DFT results

DFT-PBEsol run on monoclinic BaO₃PbSn in Cc, monoclinic finished: reciprocal of the direction-averaged inverse hole effective mass = 0.705 m₀, Hill-averaged shear modulus GH = 17.81 GPa, Young's modulus (Voigt–Reuss–Hill average) = 45.43 GPa, Γ-point frequency of the computational cell's topmost phonon branch = 559.1 cm^-1, enthalpy of mixing ΔH_mix from the C2/c end members BaSn₂O₃ and BaPb₂O₃ = -9.394 meV/atom, Poisson's ratio (Hill) = 0.275
BLYP run on rhombohedral ordered ZrS₁.₇₅Te₀.₂₅ in R3m, rhombohedral finished: reciprocal of the direction-averaged inverse hole effective mass = 0.665 m₀
DFT-PBEsol run on CsKH2 in R3m finished: reciprocal of the direction-averaged inverse hole effective mass = 0.778 m₀, Hill-averaged shear modulus GH = 8.08 GPa, Young's modulus (Voigt–Reuss–Hill average) = 19.92 GPa, elastic stiffness constant C11 = 22.54 GPa, elastic stiffness constant C12 = 8.50 GPa
MS1 run on monoclinic Hf₂S₄Se₄TiZr in C2/m, monoclinic finished: reciprocal of the direction-averaged inverse hole effective mass = 0.265 m₀
DFT-r2SCAN run on tetragonal AuBiF₄ in I4₁/amd, tetragonal finished: reciprocal of the direction-averaged inverse hole effective mass = 6.090 m₀
LDA+U run on KNa4CuO2Se in P4/mmm finished: reciprocal of the direction-averaged inverse hole effective mass = 0.813 m₀
DFT-r2SCAN run on triclinic Al₂Ga₅InO₁₂ in P1, triclinic (remark: doubtful: the cell isn't fully relaxed) finished: reciprocal of the direction-averaged inverse hole effective mass = 2.773 m₀, Γ-point frequency of the computational cell's topmost phonon branch = 761.2 cm^-1, enthalpy of mixing ΔH_mix from the R3̄ end members In₃AlO₆ and Ga₃AlO₆ = 15.27 meV/atom
DFT-PBEsol run on orthorhombic GaOPZn in Pca2₁, orthorhombic finished: reciprocal of the direction-averaged inverse hole effective mass = 1.257 m₀, Hill-averaged shear modulus GH = 44.12 GPa, Young's modulus (Voigt–Reuss–Hill average) = 115.3 GPa, Poisson's ratio (Hill) = 0.307, aggregate compressional wave velocity VP = 5.696 km/s
DFT-PBEsol run on tetragonal CdGeS₄Tl₂ in I4̄2m, tetragonal finished: reciprocal of the direction-averaged inverse hole effective mass = 0.627 m₀, Hill-averaged shear modulus GH = 12.38 GPa, Young's modulus (Voigt–Reuss–Hill average) = 33.05 GPa, elastic stiffness constant C11 = 51.21 GPa, elastic stiffness constant C12 = 19.46 GPa
DFT-r2SCAN run on trigonal BGaInP₃ in P3m1, trigonal finished: reciprocal of the direction-averaged inverse hole effective mass = 0.232 m₀
TASK run on rhombohedral CsKTe in R3̄m, rhombohedral (remark: doubtful) finished: reciprocal of the direction-averaged inverse hole effective mass = 4.538 m₀
LDA+U run on EuLa2O4I in P4/mmm (remark: doubtful) finished: reciprocal of the direction-averaged inverse hole effective mass = 2.775 m₀